Calculated properties

α-cristobalite SiO2(101) with 4.9 single silanols per nm², etch step (*O)SiF3 + HF(g) + MeOH(g) → *OH + CH3OH(g) + SiF4(g) (HF breaking the last Si-O back bond, with MeOH as the proton's relay; once the site has reacted with 2 HF), 1.63 nm² cell | r2SCAN+rVV10 | pre-reaction highest occupied energy level of the slab with respect to vacuum: -8.26 eV | vacuum-referenced lowest unoccupied eigenvalue of the slab prior to the step: -1.62 eV | highest occupied eigenvalue of the reacted slab, referenced to the vacuum level, with no gas-phase products present: -7.92 eV | vacuum-referenced energy of the slab's lowest unoccupied state after reaction and desorption of any volatile product: -1.45 eV
fluorinated w-ZnO(0001) bearing 5.6 bridging F per nm², etch step *ZnF + *O + HF(g) + H2O(g) → *ZnF-F + *O-H + H2O(g), where F is shared with Zn and Zn (HF splitting its H-F bond over ZnF and O, with H2O as the proton's relay), at a site with one O that starts bonded to Zn at 1.94, Zn at 2.01, Zn at 2.04 and Zn at 2.05 Å, 1.08 nm² cell | r2SCAN+rVV10 (remark: the polar slab has an unscreened field) | pre-reaction highest occupied energy level of the slab with respect to vacuum: -6.81 eV | vacuum-referenced lowest unoccupied eigenvalue of the slab prior to the step: -5.22 eV | highest occupied eigenvalue of the reacted slab, referenced to the vacuum level, with no gas-phase products present: -6.93 eV | vacuum-referenced energy of the slab's lowest unoccupied state after reaction and desorption of any volatile product: -5.31 eV
amorphous Si3N4 slab bearing 4.3 NH2 and 4.3 NH per square nanometer of surface, etch step (*N)SiF3 + HF(g) → *NH + SiF4(g) (HF breaking the last Si-N back bond; once the site has reacted with 2 HF), at the Si that starts bonded to F at 1.57, F at 1.58, F at 1.59 and N at 1.68 Å, whose 1.68 Å bond breaks, 1.16 nm² cell | r2SCAN+rVV10 (remark: its edge-sharing tetrahedra may be unusually reactive; one patch of a glass that a learned potential made; one site of one small amorphous model; the reference surface relaxed to a lower form; the surface is metastable, as it has a lower form) | highest occupied eigenvalue of the reacted slab, referenced to the vacuum level, with no gas-phase products present: -4.79 eV | vacuum-referenced energy of the slab's lowest unoccupied state after reaction and desorption of any volatile product: -0.76 eV | Δμ per cell along the outward normal (final minus initial surface, any gaseous product removed): 0.20 e Å
Si(100)-(2×1):F with one F per dimer atom, etch step ClF(g) → Cl (on the site's own Si) + F (on a further Si and a further Si), with the surface's Si-Si parted (the first reaction of ClF near the Si-Si dimer bond of (*Si)2(*SiF)SiF), 1.18 nm² cell | r2SCAN+rVV10 (remark: its k-points omit Γ, so the gap may be too wide) | pre-reaction highest occupied energy level of the slab with respect to vacuum: -6.77 eV | vacuum-referenced lowest unoccupied eigenvalue of the slab prior to the step: -5.34 eV
Ge(100)-(2×1), with one H on each dimer atom, etch step (*Ge)2(*GeH)Ge(CH3) + HF(g) → (*Ge)2GeF(CH3) + *GeH2 (HF breaking the Ge-Ge dimer bond), 1.28 nm² cell | r2SCAN+rVV10 (remark: its k-points omit Γ, so the gap may be too wide) | pre-reaction highest occupied energy level of the slab with respect to vacuum: -4.78 eV | vacuum-referenced lowest unoccupied eigenvalue of the slab prior to the step: -3.39 eV
4H-SiC(0001), with one H on each top Si atom, etch step (*C)3Si• + XeF2(g) → (*C)3SiF + XeF(g) (the dangling bond taking F from XeF2), 0.98 nm² cell | r2SCAN+rVV10 (remark: on the hexagonally stacked one of this polytype's two terraces) | pre-reaction highest occupied energy level of the slab with respect to vacuum: -5.37 eV | vacuum-referenced lowest unoccupied eigenvalue of the slab prior to the step: -3.63 eV | highest occupied eigenvalue of the reacted slab, referenced to the vacuum level, with no gas-phase products present: -6.31 eV | vacuum-referenced energy of the slab's lowest unoccupied state after reaction and desorption of any volatile product: -3.49 eV
monolayer h-BN, reaction ZnEt2 → ZnEt* + Et* (dissociative adsorption), 1.35 nm² cell | r2SCAN+rVV10 | vacuum-aligned highest occupied eigenvalue of the initial slab: -6.42 eV | lowest unoccupied eigenvalue of the slab prior to the step (E_vac = 0): -0.83 eV | transition-state shift in the cell's outward dipole with respect to the surface before the reaction step: 0.23 e Å
GaP(110) (clean surface), etch step *GaCl2 + Cl2(g) → *GaCl2-Cl + Cl (on 1 P), where Cl is shared with Ga (Cl2 splitting its Cl-Cl bond; once the site has reacted with 2 Cl2), 1.25 nm² cell | r2SCAN+rVV10 (remark: its k-points omit Γ, so the gap may be too wide) | pre-reaction highest occupied energy level of the slab with respect to vacuum: -6.40 eV | vacuum-referenced lowest unoccupied eigenvalue of the slab prior to the step: -4.57 eV